Simulation summary

Mg$_2$Pb$_8$Te$_5$SSe$_4$ (Amm2, orthorhombic) by SCAN+rVV10 (remark: doubtful: it includes the strain energy of another functional's geometry) -> formation energy from the elements -0.55 eV per atom
Ni4Ag3In3 (P-3m1) by SCAN+rVV10 -> average DOS within approximately ±0.4 eV of the Fermi level 0.558 states/eV per atom
trirutile WCr$_2$O$_6$, (100) slab, 4.6 Å slab by DFT-PBEsol (remark: not the ground state) -> γ$_{surf}$ 1.29 J m⁻²
Pd$_8$Ge (I4/mmm, tetragonal), neutral V$_\text{Pd}$ defect (next to 1 Ge and 11 Pd), 27-atom host supercell by DFT-r2SCAN -> average outward breathing displacement of the defect's nearest neighbours -0.040 Å, maximum displacement of a host atom from its unrelaxed position 0.108 Å
Rh$_2$Ca (Fd-3m, cubic), Ta$_\text{Ca}$ defect, 1-in-8 replacement by DFT-PBEsol -> average DOS within approximately ±0.4 eV of the Fermi level 0.852 states/eV per atom
GaV$_2$Ti$_2$S$_8$ (Imm2, orthorhombic), (110) slab, 9.7 Å slab by DFT-HSE06 (remark: doubtful) -> calculated energy band gap 0.82 eV
Pt$_2$YGe$_2$ (P4/nmm, tetragonal) by DFT-PBEsol (remark: without LO-TO splitting) -> highest Γ-point phonon frequency 265 cm^-1
ZnPd$_2$Pt$_5$ (C2/m, monoclinic), neutral V$_\text{Pd}$ defect, 32-atom host supercell by DFT-r2SCAN -> average outward breathing displacement of the defect's nearest neighbours -0.045 Å, maximum displacement of a host atom from its unrelaxed position 0.088 Å
3R-CuLaO$_2$, Mo$_\text{Cu}$ defect, 1-in-8 replacement by r²SCAN+rVV10 -> net μ$_{spin}$ per cell 5 Bohr magnetons
ZnGaSc$_6$ (Amm2, orthorhombic) by GAM -> average DOS within approximately ±0.4 eV of the Fermi level 1.343 states/eV per atom
Ag2In2STe2Se (C2) by DFT-PBEsol -> volume per atom 29.0 Å³ per atom
La2ScPt4Ga3 (P-4m2), neutral C interstitial, 30-atom cell by DFT-HSE06 -> average DOS within approximately ±0.4 eV of the Fermi level 0.457 states/eV per atom
Ba2YOsO6 (Fm-3m), (110) surface, 11.8 Å film by DFT-r2SCAN (remark: not the ground state) -> average DOS within approximately ±0.2 eV of the Fermi level 0.207 states/eV per atom, degree of spin polarisation around E$_F$ -1.36 %, maximum site-projected spin moment 1.514 Bohr magnetons
RhRuLaAs$_2$ (I-4m2, tetragonal), neutral V$_\text{La}$ defect, 25-site supercell, all Δμ = 0 relative to the elemental phases by PET-OMAD-S (machine-learned potential) (remark: doubtful: it relaxed to a cell whose proportions differ from the given one's by over 8%) -> defect formation energy 3.25 eV
AgZrHf (I4mm, tetragonal), (110) slab, 4.5 Å slab by DFT-HSE06 -> calculated energy band gap 0.00 eV
HgGeSb2 (I-42d), (110) surface, 11.2 Å film by DFT-PBEsol -> valence band maximum below the vacuum level 4.45 eV
Rh$_5$Ba$_2$Ge$_4$ (Fmmm, orthorhombic), neutral V$_\text{Rh}$ defect (site 1 of 3), 33-atom host supercell by AM05 -> average DOS within approximately ±0.4 eV of the Fermi level 0.436 states/eV per atom
Pt$_7$Mg$_3$ (C2/m, monoclinic), (100) slab, 6.9 Å slab by SevenNet-0 (machine-learned potential) -> γ$_{surf}$ 1.36 J m⁻²
CuSrO$_2$ (Cmcm, orthorhombic), (100) slab, 8.9 Å slab by BEEF-vdW -> workfunction 3.25 eV
IrYO$_4$ (P2$_1$/c, monoclinic), S$_\text{O}$ defect (site 1 of 4), 1-in-32 replacement by MACE-MPA-0 (machine-learned potential) -> substitution energy 2.95 eV
Chevrel phase Mo$_6$CaSe$_8$, Te$_\text{Se}$ defect (next to 1 Ca and 3 Mo), 1-in-16 replacement by DFT-PBEsol -> substitution energy 1.04 eV
Sc4RuZn (P4/mmm), neutral Ru-on-Sc antisite (4-fold site), 24-atom cell by DFT-HSE06 (remark: doubtful) -> net μ$_{spin}$ per cell 3 Bohr magnetons
ReKO$_4$ (C2/c, monoclinic), Sr$_\text{K}$ defect, 1-in-4 replacement by r²SCAN0 -> calculated largest energy gap near the Fermi level 4.180 eV, calculated HOMO-LUMO energy gap ΔE$_{HL}$ 0.000 eV, net μ$_{spin}$ per cell 1 Bohr magnetons, maximum site-projected spin moment 0.430 Bohr magnetons
RhIrBaP$_2$ (I-4m2, tetragonal) by DFT-r2SCAN -> lattice constant a 3.940 Å, unit-cell edge length c 12.81 Å, D$_{calc}$ 8.258 g/cm3, average nearest-neighbor distance ⟨d$_{NN}$⟩ 2.558 Å, shortest nearest-neighbor distance 2.351 Å
Ca2B2SiO7 (P-421m), (100) surface, 3.5 Å film by DFT-HSE06 -> calculated energy band gap 5.53 eV
rock-salt GaTe (Fm-3m), Sb substituting for Ga, 1 in 16 by PET-OMAD-S (machine-learned potential) -> substitution energy 0.44 eV
SnCdAsP (I2$_1$2$_1$2$_1$, orthorhombic) by SevenNet-0 (machine-learned potential) -> volume per atom 27.6 Å³ per atom
NbMn4In (F-43m), neutral Nb vacancy, 24-atom cell by DFT-r2SCAN -> average outward breathing displacement of the defect's nearest neighbours 0.038 Å, maximum displacement of a host atom from its unrelaxed position 0.075 Å
NpN (Fm-3m, cubic), (001) slab, 9.6 Å slab by DFT-PBEsol -> average DOS within approximately ±0.2 eV of the Fermi level 2.529 states/eV per atom, degree of spin polarisation around E$_F$ 83.08 %
Sr2CdTeO6 (C2/m), (010) surface, 11.5 Å film by r²SCAN+D4 -> γ$_{surf}$ 1.25 J m⁻²
In$_3$Ni$_7$ (C2/m, monoclinic), (100) slab, 19.5 Å slab by DFT-PBEsol -> γ$_{surf}$ 1.58 J m⁻²
LaCu3P2 (C2/m), (100) surface, 6.6 Å film by DFT-PBEsol -> workfunction 3.36 eV